First-principles data

| Crystal | Symmetry | System | Theory | Calculated band gap [eV] | measured |
|---|---|---|---|---|---|
| BiNbO₄ | Cmc2₁ | ε = +2% along [010], all other strain components zero | LAK | 2.85 | unstrained BiNbO4 (phase not stated): band gap 3.5 eV |